With r2SCAN shifted to the HSE06 gap with spin–orbit coupling, we obtain for FrAtCl2 (R-3m) a refractive index at long wavelengths of 1.89, an electronic permittivity of 3.57, a refractive index at 589 nm of 1.96, a birefringence at long wavelengths of 0.490, a birefringence at 589 nm of 0.571 and a Abbe number of 16.

With r2SCAN+rVV10 shifted to the HSE06 gap, we obtain for KPbCuCl6 (C2) a refractive index at long wavelengths of 2.13, an electronic permittivity of 4.53, a refractive index at 589 nm of 2.28, a birefringence at long wavelengths of 0.394, a birefringence at 589 nm of 0.420 and an onset of direct absorption at 1 per μm of 1.01 eV.

Calculations on PbThI6 (P-31c) with r2SCAN+rVV10 shifted to the HSE06 gap yield a refractive index at long wavelengths of 2.31, an electronic permittivity of 5.34, a refractive index at 589 nm of 2.50, a birefringence at long wavelengths of 0.010, a birefringence at 589 nm of 0.027 and a Abbe number of 8.3.

With r2SCAN+U shifted to the HSE06 gap, we obtain for Sr3Fe2O5 (Immm) a refractive index at long wavelengths of 2.07, an electronic permittivity of 4.30, a refractive index at 589 nm of 2.19, a birefringence at long wavelengths of 0.152, a birefringence at 589 nm of 0.283 and an onset of direct absorption at 1 per μm of 2.68 eV.

Calculations on Ra2FeNpO6 (I4/mmm) with r2SCAN+U shifted to the HSE06 gap yield a refractive index at long wavelengths of 2.23, an electronic permittivity of 4.97, a refractive index at 589 nm of 2.37, a birefringence at long wavelengths of 0.041, a birefringence at 589 nm of 0.087 and an onset of direct absorption at 1 per μm of 2.50 eV.

With r2SCAN shifted to the HSE06 gap, we obtain for In2Si2O7 (C2/m) a refractive index at long wavelengths of 1.74, an electronic permittivity of 3.02, a refractive index at 589 nm of 1.76, a birefringence at long wavelengths of 0.064, a birefringence at 589 nm of 0.069 and a Abbe number of 54.

With r2SCAN+U shifted to the HSE06 gap, we obtain for CaMn2O4 (Pnma) a refractive index at long wavelengths of 2.28, an electronic permittivity of 5.22, a refractive index at 589 nm of 2.47, a birefringence at long wavelengths of 0.227, a birefringence at 589 nm of 0.353 and an onset of direct absorption at 1 per μm of 1.65 eV. Experiment gives CaMn2O4 (marokite, Pbcm) a refractive index of 2.42 (single crystal, at 589 nm, greatest principal value, approximate value).

With r2SCAN shifted to the HSE06 gap, we obtain for LiPbVO5 (C2/c) a refractive index at long wavelengths of 2.04, an electronic permittivity of 4.14, a refractive index at 589 nm of 2.11, a birefringence at long wavelengths of 0.091, a birefringence at 589 nm of 0.090 and a Abbe number of 17.

Calculations on Ca4PbPo5 (I4/mmm) with r2SCAN shifted to the HSE06 gap with spin–orbit coupling yield a refractive index at long wavelengths of 4.01, an electronic permittivity of 16.1, a refractive index at 589 nm of 2.69, a birefringence at long wavelengths of 1.381, a birefringence at 589 nm of 1.490 and an onset of direct absorption at 1 per μm of 0.44 eV.

Calculations on C6H6AgBF4N4 (Pc) with r2SCAN+rVV10 shifted to the HSE06 gap yield a refractive index at long wavelengths of 1.69, an electronic permittivity of 2.85, a refractive index at 589 nm of 1.72, a birefringence at long wavelengths of 0.306, a birefringence at 589 nm of 0.336 and a Abbe number of 30.

Calculations on CaLaCuS3 (Pnma) with r2SCAN shifted to the HSE06 gap yield a refractive index at long wavelengths of 2.58, an electronic permittivity of 6.64, a refractive index at 589 nm of 2.85, a birefringence at long wavelengths of 0.026, a birefringence at 589 nm of 0.132 and an onset of direct absorption at 1 per μm of 2.22 eV.

With r2SCAN+U shifted to the HSE06 gap, we obtain for Fe3Cr2Sb(PO4)6 (P1) a refractive index at long wavelengths of 1.79, an electronic permittivity of 3.22, a refractive index at 589 nm of 1.64, a birefringence at long wavelengths of 0.105, a birefringence at 589 nm of 0.313 and an onset of direct absorption at 1 per μm of 1.75 eV.

Calculations on NaCd2AlSe4 (I-42m) with r2SCAN+rVV10 shifted to the HSE06 gap yield a refractive index at long wavelengths of 2.29, an electronic permittivity of 5.26, a refractive index at 589 nm of 2.46, a birefringence at long wavelengths of 0.033, a birefringence at 589 nm of 0.011 and an onset of direct absorption at 1 per μm of 2.50 eV.

Calculations on Ra2YRuO6 (Fm-3m) with r2SCAN shifted to the HSE06 gap yield a refractive index at long wavelengths of 2.28, an electronic permittivity of 5.18, a refractive index at 589 nm of 2.43, an onset of direct absorption at 1 per μm of 2.82 eV, a computed onset above band gap of 0.58 eV and an onset of direct absorption at 10 per μm of 2.93 eV.

With r2SCAN shifted to the HSE06 gap, we obtain for Li3Ga(BO3)2 (P-1) a refractive index at long wavelengths of 1.61, an electronic permittivity of 2.60, a refractive index at 589 nm of 1.62, a birefringence at long wavelengths of 0.076, a birefringence at 589 nm of 0.079 and a Abbe number of 68.

Calculations on CsK2Ho(PO4)2 (P-3m1) with r2SCAN shifted to the HSE06 gap yield a refractive index at long wavelengths of 1.63, an electronic permittivity of 2.66, a refractive index at 589 nm of 1.65, a birefringence at long wavelengths of 0.001, a birefringence at 589 nm of 0.001 and a Abbe number of 68.

With r2SCAN+rVV10 shifted to the HSE06 gap, we obtain for Th6IrCl15 (Im-3m) a refractive index at long wavelengths of 2.17, an electronic permittivity of 4.72, a refractive index at 589 nm of 2.71, an onset of direct absorption at 1 per μm of 1.95 eV, a computed onset above band gap of 0.21 eV and an onset of direct absorption at 10 per μm of 2.08 eV.

With r2SCAN shifted to the HSE06 gap, we obtain for Na4CePu3S8 (R-3m) a refractive index at long wavelengths of 2.22, an electronic permittivity of 4.91, a refractive index at 589 nm of 2.36, a birefringence at long wavelengths of 0.256, a birefringence at 589 nm of 0.374 and an onset of direct absorption at 1 per μm of 2.38 eV.

With r2SCAN+U+rVV10 shifted to the HSE06 gap, we obtain for RbCaVBr6 (P312) a refractive index at long wavelengths of 1.76, an electronic permittivity of 3.10, a refractive index at 589 nm of 1.81, a birefringence at long wavelengths of 0.021, a birefringence at 589 nm of 0.027 and a Abbe number of 17.

With r2SCAN+rVV10 shifted to the HSE06 gap, we obtain for ordered AgTe0.5Se0.5S (Cc) a refractive index at long wavelengths of 3.08, an electronic permittivity of 9.47, a refractive index at 589 nm of 4.15, a birefringence at long wavelengths of 0.247, a birefringence at 589 nm of 0.639 and an onset of direct absorption at 1 per μm of 1.94 eV.

With r2SCAN shifted to the HSE06 gap with spin–orbit coupling, we obtain for K3Bi5Cu2S10 (Pnnm) a refractive index at long wavelengths of 3.07, an electronic permittivity of 9.43, a refractive index at 589 nm of 3.84, a birefringence at long wavelengths of 0.215, a birefringence at 589 nm of 0.431 and an onset of direct absorption at 1 per μm of 1.22 eV.

Calculations on Bi2ZnO6 (P-31m) with r2SCAN shifted to the HSE06 gap yield a refractive index at long wavelengths of 2.40, an electronic permittivity of 5.77, a refractive index at 589 nm of 2.46, a birefringence at long wavelengths of 0.042, a birefringence at 589 nm of 0.355 and an onset of direct absorption at 1 per μm of 1.18 eV.

Calculations on Y4CrOS6 (Pmn21) with r2SCAN shifted to the HSE06 gap yield a refractive index at long wavelengths of 2.48, an electronic permittivity of 6.16, a refractive index at 589 nm of 2.63, a birefringence at long wavelengths of 0.068, a birefringence at 589 nm of 0.101 and an onset of direct absorption at 1 per μm of 2.22 eV.

With r2SCAN shifted to the HSE06 gap, we obtain for CaGeF6 (P312) a refractive index at long wavelengths of 1.41, an electronic permittivity of 1.99, a refractive index at 589 nm of 1.42, a birefringence at long wavelengths of 0.007, a birefringence at 589 nm of 0.007 and a Abbe number of 110.

Calculations on RbNCl (P21/c) with r2SCAN+rVV10 shifted to the HSE06 gap yield a refractive index at long wavelengths of 1.44, an electronic permittivity of 2.08, a refractive index at 589 nm of 1.45, a birefringence at long wavelengths of 0.036, a birefringence at 589 nm of 0.037 and a Abbe number of 54.

Calculations on BaAlGeH (P3m1) with r2SCAN shifted to the HSE06 gap yield a refractive index at long wavelengths of 3.44, an electronic permittivity of 11.8, a refractive index at 589 nm of 4.71, a birefringence at long wavelengths of 0.362, a birefringence at 589 nm of 1.282 and an onset of direct absorption at 1 per μm of 1.64 eV.

With r2SCAN shifted to the HSE06 gap, we obtain for LaScO2S (P4mm) a refractive index at long wavelengths of 2.12, an electronic permittivity of 4.48, a refractive index at 589 nm of 2.18, a birefringence at long wavelengths of 0.004, a birefringence at 589 nm of 0.010 and a Abbe number of 26.

With r2SCAN shifted to the HSE06 gap, we obtain for Ra2PbO4 (I4/mmm) a refractive index at long wavelengths of 2.13, an electronic permittivity of 4.52, a refractive index at 589 nm of 2.23, a birefringence at long wavelengths of 0.084, a birefringence at 589 nm of 0.113 and an onset of direct absorption at 1 per μm of 2.83 eV.

With r2SCAN shifted to the HSE06 gap, we obtain for LiAg3Pd3O8 (C2/m) a refractive index at long wavelengths of 2.84, an electronic permittivity of 8.05, a refractive index at 589 nm of 3.21, a birefringence at long wavelengths of 0.122, a birefringence at 589 nm of 0.151 and an onset of direct absorption at 1 per μm of 1.42 eV.

With r2SCAN+rVV10 shifted to the HSE06 gap, we obtain for C16H12O2S2 (P21/c) a refractive index at long wavelengths of 1.95, an electronic permittivity of 3.81, a refractive index at 589 nm of 2.06, a birefringence at long wavelengths of 0.584, a birefringence at 589 nm of 0.713 and a Abbe number of 9.9.

With r2SCAN+rVV10 shifted to the HSE06 gap, we obtain for Rb2TcCl5F (I4mm) a refractive index at long wavelengths of 1.81, an electronic permittivity of 3.27, a refractive index at 589 nm of 1.86, a birefringence at long wavelengths of 0.081, a birefringence at 589 nm of 0.099 and a Abbe number of 21.

Calculations on KCoBr2F (P21/m) with r2SCAN+U+rVV10 shifted to the HSE06 gap yield a refractive index at long wavelengths of 1.78, an electronic permittivity of 3.18, a refractive index at 589 nm of 1.82, a birefringence at long wavelengths of 0.085, a birefringence at 589 nm of 0.097 and a Abbe number of 31.